{"formula": "Mg8S6SeTe", "sg": "Cm", "xc": "DFT (PBE)", "hole mass (harmonic mean over directions) [m_e]": 0.580}